DFT results

When IrPTe in P2₁3 is calculated with r2SCAN+rVV10, the net spin moment is 0.00 μB per atom. We ran r2SCAN+rVV10 on H₄Si₃O₄ in P2₁ and found that its net spin moment is 0.00 μB per atom. When Ni₁₁Ge₃Si₃ in Pmn2₁ is calculated with DFT-r2SCAN, the net spin moment is 0.00 μB per atom. When ZnW₃C₂N₂ in P6₃/mmc is calculated with DFT-r2SCAN, the net spin moment is 0.00 μB per atom. We ran r2SCAN+rVV10 on Sn₃Zn₂CdN₆ in I4̄2d and found that its net spin moment is 0.00 μB per atom. We ran DFT-r2SCAN on ZrCuKTeSe₂ in C2/m and found that its net spin moment is 0.00 μB per atom. When GaHfSe3 in R-3 is calculated with r2SCAN+D4, the net spin moment is 0.00 μB per atom. When Sb₂O₈S in P2/c is calculated with DFT-HSE06, the net spin moment is 0.00 μB per atom. When Nb₈Ba₅TlKO₂₆ in P4/mmm is calculated with DFT-r2SCAN, the net spin moment is 0.00 μB per atom. We ran DFT-r2SCAN on Ti₁₂Zr₄K₂Cs₆O₃₅Te in P1 and found that its net spin moment is 0.00 μB per atom. When UY₇Tl₄Cl₂₈ in P1 is calculated with r2SCAN+rVV10 (remark: the magnetic order is undecided), the net spin moment is 0.07 μB per atom. When Bi3Pd3O11 in Pn-3 is calculated with DFT-r2SCAN (remark: the magnetic order is undecided), the net spin moment is 0.03 μB per atom. When Cu₁₂Sb₃AsS₁₆ in Amm2 is calculated with DFT-r2SCAN, the net spin moment is 0.00 μB per atom. We ran r2SCAN+rVV10 on Sc₅GeTe₄ in I4/m and found that its net spin moment is 0.00 μB per atom. When ErCs₃As₂ in Ia3̄ is calculated with DFT-r2SCAN (remark: 4f moments left out), the net spin moment is 0.00 μB per atom. When BaHgO2 in P6322 is calculated with r2SCAN+rVV10, the net spin moment is 0.00 μB per atom.